DFT results

Calculations on substitutional Nb at a site 4.2 Å below the Ru(0001) surface with RPBE on rescaled rev-vdW-DF2 geometries (remark: the same calculation in rev-vdW-DF2 missed its lab check on pure metals) yield a substitutional energy of Nb at the Ru site (μ_Nb and μ_Ru from the pure solids) of -0.49 eV.